DFT results

r2SCAN predicts that the neutral C_{i} defect in AgCu7 in Cmmm, orthorhombic (in the copper-rich limit, using a cell of 32 atoms) has a defect formation energy of 2.2 eV.